We ran DFT-LDA on rhombohedral RuTi4 (R-3m) and found that its reflectivity at 589 nm is 58.99 %, its index of refraction at 589 nm is 3.945, its 589 nm extinction coefficient is 3.745, its index of refraction at 193 nm is 0.933 and its 193 nm extinction coefficient is 2.318.